{"compound": "zinc-blende AsGa", "system": "F in an interstitial position (Fᵢ), in the q = -1 charge state", "method": "r2SCAN meta-GGA", "isotropic on-site force constant of F [eV/Å²]": 3.4}
{"compound": "rhombohedral GaInO₄Zn", "space_group": "R3m, #160", "system": "F in an interstitial position (Fᵢ), ordered approximant, net defect charge -1 e", "method": "DFT (PBEsol)", "remark": "its small supercell probably lowers the symmetry", "smallest eigenvalue of the on-site force-constant matrix of F [eV/Å²]": 4.5, "on-site force constant of F along the intermediate principal axis [eV/Å²]": 19.6, "on-site spring constant k_max of fluorine in the direction of greatest stiffness [eV/Å²]": 19.7}
{"compound": "BN", "space_group": "F-43m", "system": "F on N's site, neutral", "method": "DFT (PBEsol)", "remark": "from a small supercell, whose images affect the defect strongly; rough, as a distortion around the defect is nearly unstable", "smallest eigenvalue of the on-site force-constant matrix of F [eV/Å²]": 3.4, "on-site force constant of F along the intermediate principal axis [eV/Å²]": 4.0, "on-site spring constant k_max of fluorine in the direction of greatest stiffness [eV/Å²]": 4.0}
{"compound": "cubic BP", "system": "F at the P position (F_P), charge state 0, optimized geometry with off-center F", "method": "DFT (PBEsol)", "remark": "from a small supercell, whose images affect the defect strongly", "smallest eigenvalue of the on-site force-constant matrix of F [eV/Å²]": 2.9, "on-site force constant of F along the intermediate principal axis [eV/Å²]": 2.9, "on-site spring constant k_max of fluorine in the direction of greatest stiffness [eV/Å²]": 16.8}
{"compound": "wurtzite GaN", "system": "F at the N position (F_N), uncharged defect, fluorine relaxed away from the ideal site, effectively an interstitial with an adjacent vacancy", "method": "HSE06 hybrid DFT", "remark": "rough, as an atom is too loosely held to be harmonic", "smallest eigenvalue of the on-site force-constant matrix of F [eV/Å²]": 2.7, "on-site force constant of F along the intermediate principal axis [eV/Å²]": 7.0, "on-site spring constant k_max of fluorine in the direction of greatest stiffness [eV/Å²]": 12.9}